Computed values

Task: estimate the r2SCAN result for Al2BiSe (R-3m) (remark: doubtful).
Answer: mean Fermi velocity 9.722 10⁵ m/s